DFT results

Formula & Symmetry & Case & Functional & Remark & E$_{vac}$ − E$_{CBM}$ [eV] \\
\hline
BaGaSnSb3 & P21/m & (010) surface, 4.5 Å film & TASK & - & 2.7 \\
BiCuO$_{3}$ & - & (100)-oriented slab, roughly 10 angstroms thick, using the ordered phase's crystallographic axes, outermost bismuth atoms replaced by arsenic & PBEsol & - & 6.4 \\
Cs2CaClI3 & Immm & (010) surface, 9.1 Å film & SG4 & - & 1.6 \\
Hf$_{5}$Se$_{6}$Te$_{4}$ & Cm, monoclinic & ultrathin sheet, 1L & HSE06+D3(BJ) & doubtful: this k-mesh is coarse for a metal & 4.7 \\